First-principles data

| crystal | space group | system | method | result | experiment |
|---|---|---|---|---|---|
| zincite (zinc monoxide) | - | [0001] axis strained by +1%, remaining dimensions unchanged | PBE | average nearest-neighbor distance ⟨dNN⟩ 2.009 angstrom; shortest Zn–neighbor distance in the first coordination shell 2.009 angstrom; longest Zn bond length in the first coordination shell 2.019 angstrom | - |
| Pb2Ge3C5 | C2 | - | LAK | mh* (harmonic average over directions) 0.274 m0 | - |
| ScTaO4 (scandium orthotantalate) | I-4m2 | - | MACE-MPA-0 (machine-learned potential) | V/N 13.5 Å³/atom | - |
| RbLiTa2O6 | R32 | P = 10 GPa | PBE0@PBE | theoretical lowest direct band-gap energy E_dir 5.032 eV | - |
| La2ScAlO6 | P4/mcc | - | SevenNet-0 (machine-learned potential) | V/N 12.3 Å³/atom | - |
| SiGe | P-6m2 | same cell size and shape as SiSn | HSE06 | theoretical band gap Eg 0.00 eV | Si0.5Ge0.5 (alloy, amorphous): optical gap 1.45 eV (film, hydrogenated a-Si,Ge:H, about 50 at.% Ge, glow discharge, Tauc plot) |
| Ga5Al3N8 | P3m1 | - | PBEsol | V/N 11.0 Å³/atom | - |
| Ni5Cu3Al4 | P3m1 | - | PBEsol | theoretical band gap Eg 0.00 eV | - |